DFT results

| Formula | Symmetry | Case | Functional | Surface formation energy [J m-2] |
|---|---|---|---|---|
| ordered AlSb0.5P0.5 | I-42d | (110) face, Al-terminated, with SbP beneath | r²SCAN+rVV10 | 0.9 |